monoclinic CoO6RaTe (C2, No. 5) by r2SCAN+U -> hole effective mass at 7° from [10−1] 5.4 m_0, effective mass of holes in the b direction 9.8 m_0, hole effective mass at 17° from [101] 18 m_0
orthorhombic Ba4CrLaO15Ti4 (Cmmm, No. 65) by r2SCAN+U -> hole mass parallel to the c-axis 4.6 m_0, hole effective mass along a 13 m_0
orthorhombic CuI3Tl2 (Pnnm, No. 58) by r2SCAN+rVV10 -> hole mass parallel to the c-axis 2.7 m_0, effective mass of holes in the b direction 3.4 m_0, hole effective mass along a 3.9 m_0
monoclinic Br5MnNaSr (C2/c, No. 15) by r2SCAN+U+rVV10 -> hole effective mass at 5° from [101] 2.0 m_0, mh* along [10−1] 11 m_0, effective mass of holes in the b direction 11 m_0
monoclinic CaLiMgN3Si (C2/m, No. 12) by DFT-r2SCAN -> effective mass of holes at 41° to the ab-plane normal 0.59 m_0, effective mass of holes in the b direction 1.3 m_0, hole eff. mass (41° from a) 6.5 m_0
PbS3O10 (Pbcn) by DFT-r2SCAN -> hole mass parallel to the c-axis 11 m_0, effective mass of holes in the b direction 27 m_0, hole effective mass along a 30 m_0
orthorhombic Nb2O7Sr2 (Cmc2_1, No. 36) by DFT-r2SCAN -> hole effective mass along a 1.2 m_0, hole mass parallel to the c-axis 7.0 m_0
monoclinic C6H15Cl3N3Sc (P2_1/m, No. 11) by r2SCAN+rVV10 -> hole eff. mass (11° from a) 3.1 m_0, effective mass of holes in the b direction 7.9 m_0, effective mass of holes at 11° to the ab-plane normal 7.9 m_0
SrCaSe2 (P63/mmc) by r2SCAN+rVV10 -> mh* (ab plane) 2.3 m_0, hole mass parallel to the c-axis 0.22 m_0
RbPbCuS2 (P2/c) by r2SCAN+rVV10 -> hole mass parallel to the c-axis 0.63 m_0, effective mass of holes in the b direction 0.91 m_0, effective hole mass mh along the reciprocal axis a* 3.2 m_0
triclinic PS2Se2Y (P-1, No. 2) by r2SCAN+rVV10 -> effective hole mass at 4 degrees from the direction perpendicular to the a–c plane 1.4 m_0, hole eff. mass (13° from a) 2.1 m_0, effective mass of holes at 13° to the ab-plane normal 3.4 m_0
Rb3Sc2TiTe6 (C2/m) by r2SCAN+rVV10 -> effective mass of holes in the b direction 4.5 m_0, hole eff. mass (5° from a) 12 m_0, effective mass of holes at 5° to the ab-plane normal 36 m_0